crystal, space group, method, result
Sn₅IrSr, P4/mmm, r2SCAN, ⟨q_Bader⟩(Sr) 1.32 e; ⟨q_Bader⟩(Ir) -1.25 e; ⟨q_Bader⟩(Sn) -0.01 e
InMnCaBr₅, C2/c, r²SCAN+U+rVV10, hole effective mass along a direction 13° from [101] 1.1 m₀; hole effective mass along the b axis 1.6 m₀; hole effective mass along a direction 8° from [101̄] 8.7 m₀